According to HSE06 on r2SCAN geometries, an O atom (bonded to 1 In and 2 Zn; 3.54 Å from the defect) at an O vacancy with one H 3.0 Å away (charge -1; as H on metal; the missing O was bonded to 2 In and 1 Zn; the metals nearest to the vacant site are In at 1.4 Å, In at 2.4 Å, Zn at 2.6 Å, Ga at 3.1 Å and In at 3.7 Å) in low-density amorphous InGaZnO4 (4.75 g/cm³) (remark: such values missed their lab check; a learned potential made the glass; metals trap two of the electrons, and in HSE06 such forms are almost never as stable as charge +1) has a C_Q(¹⁷O) of -4.75 MHz.